| Compound | Symmetry | System | Method | Average volume per atom [Å^3/atom] |
|---|---|---|---|---|
| hexagonal ordered Sn$_{0.5}$Ge$_{0.5}$ | P6$_3$mc, no. 186 | - | r2SCAN | 28.7 |
| rhombohedral Pt$_6$SnPb$_5$ | R32, no. 155 | (0001) biaxial strain, ε = -1.5% | rev-vdW-DF2 | 22.4 |
| Y4InGa3Se2 | Pm | - | PET-OMAD-S (machine-learned potential) | 22.3 |
| LiYAuGa | F-43m | - | PBEsol | 19.0 |